DFT results

Calculations on niobium(IV) carbide (P-6m2, no. 187) with DFT-PBE yield a N(E) within ~0.2 eV of EF of 0.835 states/eV per atom, a ⟨vF⟩ of 3.576 10⁵ m/s, a G_VRH of 97.18 GPa, a Young's modulus E in the Hill approximation of 260.2 GPa, a second-order elastic constant C11 of 453.0 GPa and a second-order elastic constant C12 of 164.8 GPa. In the lab, NbC (Fm-3m) shows a Young's modulus of 580 GPa. In the lab, NbC (cubic, Fm-3m) shows a shear modulus of 200 GPa (293 K).
Calculations on Fe3PtNi (P4mm, no. 99) with DFT-PBE yield a N(E) within ~0.2 eV of EF of 0.832 states/eV per atom, a degree of spin polarisation around EF of -39.87 % and a largest on-site spin moment of 2.811 μ_B.